| crystal | symmetry | case | functional | remark | result | measured |
|---|---|---|---|---|---|---|
| MnNb3Se6 | P6322, no. 182 | (0001) face | r²SCAN+rVV10 | - | work function 4.04 eV | - |
| NaLiSe | Pnma, no. 62 | - | DFT-HSE06 | - | calculated band gap 3.55 eV | - |
| K5GeAs3 | Pnma | - | DFT-r2SCAN | - | density 2.74 g/cm³; energy above competing phases -39 meV/atom; cohesive energy 2.42 eV/atom | - |
| barite-type barium selenate | - | - | DFT-r2SCAN | - | density 4.90 g/cm³; energy above competing phases -149 meV/atom; cohesive energy 4.53 eV/atom | - |
| SrCuSb | P63/mmc, no. 194 | (11-24) face | DFT-r2SCAN | - | surface energy 0.73 J/m2 | - |
| Ag2CdSnTe2Se2 | P1, no. 1 | - | DFT-r2SCAN | - | calculated band gap 0.34 eV | - |
| Al(SH)S | Cmc21, no. 36 | - | DFT-HSE06 | - | calculated band gap 2.81 eV | - |
| CsHf2I9 | P2/c, no. 13 | - | r²SCAN+rVV10 | - | volume 41.4 Å³/atom | - |
| Ho8Cr7O28(NO4) | I222, no. 23 | - | HSEsol | - | density 6.20 g/cm³; energy above competing phases 36 meV/atom | - |
| LaCrO3 | Pnma | - | DFT-HSE06 | - | calculated least direct gap 4.44 eV; calculated band gap with spin-orbit coupling 4.40 eV | band gap 3.21 eV (powder) |
| Bi4Ta2O11 | P-1 | - | DFT-r2SCAN | - | formation energy -2.10 eV/atom | - |
| Nb3GaC2 | P63/mmc | (10-10) surface | RPBE | - | adsorption energy of H by RPBE -0.26 eV; adsorption energy of CO by RPBE -1.16 eV; adsorption energy of H less that of CO by RPBE 0.90 eV | - |
| Cr9Pt18C | I4/mmm, no. 139 | spin-restricted | DFT-r2SCAN | - | volume 13.7 Å³/atom | - |
| Be2Sn2As3P | C2, no. 5 | (31-1) face | DFT-r2SCAN | - | surface energy 0.91 J/m2 | - |
| Ba8SrAu4RuO16 | Cm, no. 8 | - | DFT-r2SCAN | the magnetic order is undecided | net magnetic moment 0.07 μB/atom | - |
| Nb2Pt3 | Immm, no. 71 | - | r²SCAN+rVV10 | - | volume 15.9 Å³/atom | - |
| TaSn2 | P6222, no. 180 | elements: metals | DFT-r2SCAN | - | energy of the cheapest swap of two unlike atoms 1.85 eV | - |
| TiCuIn | Cmcm, no. 63 | - | DFT-r2SCAN | - | volume 16.4 Å³/atom | - |
| Li7NbO6 | P1, no. 1 | - | r²SCAN+rVV10 | - | formation energy -2.38 eV/atom | - |
| Mg2Cd3Se5 | Cmc21, no. 36 | - | DFT-HSE06 | - | calculated band gap 2.31 eV | - |
| Y2N | R-3m, no. 166 | - | r²SCAN+D4 | - | formation energy -1.27 eV/atom | - |
| wurtzite-stannite Cu2MgSiS4 | - | - | the study of doping limits (r²SCAN, against HSE06's band edges) | - | n-type doping limit below the conduction-band bottom 1.94 eV; p-type doping limit above the valence-band top 0.21 eV; higher doping limit 1.94 eV | - |
| TlBaVO4 | Pnma, no. 62 | - | r²SCAN+rVV10 | - | density 6.35 g/cm³; energy above competing phases -4 meV/atom; cohesive energy 5.62 eV/atom | - |
| 6H-Ba4Ta2O9 | P63/m, no. 176 | - | SCAN | - | calculated least direct gap 4.55 eV | - |
| SrInSnH | P3m1, no. 156 | - | r²SCAN+rVV10 | - | shear modulus 29 GPa; Young's modulus 70 GPa | - |
| Na4Ti5O12 | Cm, no. 8 | - | DFT-r2SCAN | - | net magnetic moment 0.00 μB/atom | - |
| Zn2NiTeO6 | C2/c, no. 15 | neutral V_O defect | r²SCAN+U | - | change of the net moment by a vacancy 0.00 μB | - |
| SrMg8Cd7Te4Se12 | P1, no. 1 | (131) face | DFT-r2SCAN | - | surface energy 0.40 J/m2 | - |
| SrAg2Bi2 | P4/nmm, no. 129 | - | r²SCAN+rVV10 | - | formation energy -0.37 eV/atom | - |
| chalcopyrite CuBSe2 | - | - | DFT-r2SCAN | - | shear modulus 55 GPa; Young's modulus 138 GPa | - |
| Ba2Ga3Ge | Fmmm, no. 69 | - | r²SCAN+rVV10 | - | volume 27.9 Å³/atom | - |
| Zn(SH)Br | P63mc, no. 186 | - | r²SCAN+rVV10 | - | density 4.01 g/cm³; energy above competing phases 68 meV/atom; cohesive energy 2.76 eV/atom | - |